Calculated properties

Sn2ZrSc3C2 [P3m1, #156] | r2SCAN | permittivity at 633 nm (ε1) 0.39 | permittivity at 633 nm (ε2) 20
AlMnCr4 [P4/mmm, #123] | r2SCAN | permittivity at 633 nm (ε1) 9.5 | permittivity at 633 nm (ε2) 19
AlGa2Ti [I4/mmm, #139] | r2SCAN | permittivity at 633 nm (ε1) 16 | permittivity at 633 nm (ε2) 23
Au6Ca5Sr [Cmmm, #65] | r2SCAN | permittivity at 633 nm (ε1) -4.4 | permittivity at 633 nm (ε2) 3.9
GaBa2SbN [P2_1/m, #11] | r2SCAN+rVV10 | permittivity at 633 nm (ε1) 8.2 | permittivity at 633 nm (ε2) 6.5
HfPd5Sn [P4/mmm] | r2SCAN | permittivity at 633 nm (ε1) 6.3 | permittivity at 633 nm (ε2) 42
ScMgPd2 [Fm-3m] | r2SCAN | permittivity at 633 nm (ε1) -2.7 | permittivity at 633 nm (ε2) 9.0
hexagonal Cu3P | r2SCAN | permittivity at 633 nm (ε1) 14 | permittivity at 633 nm (ε2) 21
GaAuMn4C2 [P-6m2, #187] | r2SCAN | permittivity at 633 nm (ε1) 1.6 | permittivity at 633 nm (ε2) 25
CuRuLa [Imma, #74] | r2SCAN | permittivity at 633 nm (ε1) -0.91 | permittivity at 633 nm (ε2) 24
Zr3PdN [Cmcm] | r2SCAN | permittivity at 633 nm (ε1) -0.94 | permittivity at 633 nm (ε2) 21
MgRhAu2 [P4/mmm] | r2SCAN | permittivity at 633 nm (ε1) -3.4 | permittivity at 633 nm (ε2) 20
Zr6Tl2H [Fm-3m] | r2SCAN | permittivity at 633 nm (ε1) -1.9 | permittivity at 633 nm (ε2) 20
Cu2AgSbTe4 [I-42m, #121] | r2SCAN+rVV10 | permittivity at 633 nm (ε1) 13 | permittivity at 633 nm (ε2) 13
Ni4Sc3 [R-3, #148] | r2SCAN | permittivity at 633 nm (ε1) -3.4 | permittivity at 633 nm (ε2) 19
Ni6Zr2Ge [P-3m1, #164] | r2SCAN | permittivity at 633 nm (ε1) -3.8 | permittivity at 633 nm (ε2) 27
RuZr6Si2 [P-62m, #189] | r2SCAN | permittivity at 633 nm (ε1) -1.3 | permittivity at 633 nm (ε2) 18
AuPt4Ni [P4/mmm, #123] | r2SCAN | permittivity at 633 nm (ε1) -17 | permittivity at 633 nm (ε2) 20
In3Cu2RhMg3 [P-62m, #189] | r2SCAN | permittivity at 633 nm (ε1) -14 | permittivity at 633 nm (ε2) 16
MoTa3 [Immm, #71] | r2SCAN | permittivity at 633 nm (ε1) -1.6 | permittivity at 633 nm (ε2) 18
RhNi3La2Sb4 [P-4m2, #115] | r2SCAN | permittivity at 633 nm (ε1) 0.28 | permittivity at 633 nm (ε2) 16
NiPrGe3 [Cmmm, #65] | r2SCAN | permittivity at 633 nm (ε1) 1.4 | permittivity at 633 nm (ε2) 21
RhTi2Zr [Immm, #71] | r2SCAN | permittivity at 633 nm (ε1) -5.8 | permittivity at 633 nm (ε2) 26
GaZn8Au6 [R-3, #148] | r2SCAN | permittivity at 633 nm (ε1) -10 | permittivity at 633 nm (ε2) 24